MoTa8 (space group No. 139)
functional: EAM (force field)
minimum optical phonon frequency ω_min at the Γ point (imaginary modes negative): 66.69 cm^-1

MoV2 (space group No. 194)
functional: SevenNet-0 (machine-learned potential)
minimum optical phonon frequency ω_min at the Γ point (imaginary modes negative): 80.19 cm^-1

LiAlF6 (space group No. 225)
functional: SevenNet-l3i5 (machine-learned potential)
minimum optical phonon frequency ω_min at the Γ point (imaginary modes negative): 72.95 cm^-1

MgBa4O5 (space group No. 87)
functional: MACE-MPA-0 (machine-learned potential)
minimum optical phonon frequency ω_min at the Γ point (imaginary modes negative): -234.3 cm^-1

ZrPb2O4 (space group No. 139)
functional: SevenNet-l3i5 (machine-learned potential)
minimum optical phonon frequency ω_min at the Γ point (imaginary modes negative): -110.2 cm^-1

Al3Ru5 (space group No. 65)
functional: PET-OMat-S (machine-learned potential)
remark: not the ground state
minimum optical phonon frequency ω_min at the Γ point (imaginary modes negative): 103.1 cm^-1

Ag5FBr4 (space group No. 139)
functional: WC
minimum optical phonon frequency ω_min at the Γ point (imaginary modes negative): -32.00 cm^-1

uranium monoantimonide (USb) (space group No. 194), wurtzite input cell
functional: PET-OMat-S (machine-learned potential)
minimum optical phonon frequency ω_min at the Γ point (imaginary modes negative): 27.56 cm^-1

Cu3Ba2Se2Te2 (space group No. 139)
functional: PET-OMAD-S (machine-learned potential)
minimum optical phonon frequency ω_min at the Γ point (imaginary modes negative): -102.7 cm^-1

Al3CuP2S2 (space group No. 115)
functional: PBEsol+U+SOC
minimum optical phonon frequency ω_min at the Γ point (imaginary modes negative): 81.81 cm^-1

PbMgSe2 (space group P4/mmm)
functional: PBEsol
minimum optical phonon frequency ω_min at the Γ point (imaginary modes negative): 46.27 cm^-1

Mg2HgZnS4 (space group R3m)
functional: PET-OMat-S (machine-learned potential)
minimum optical phonon frequency ω_min at the Γ point (imaginary modes negative): 31.69 cm^-1